First-principles data

Within DFT (PBEsol), interstitial C at the asymmetric 35.4° grain boundary (1 -4 1)/(-11 -4 5) (Σ27) in fcc Ir (site ranked 47 of 148 from the most stable by a learned potential, 1.06 solute atoms per nm²) (remark: not checked against measurements) is found to have a segregation energy E_seg, referenced to the lowest-energy site in bulk Ir (negative means segregation is favorable) of -0.95 eV.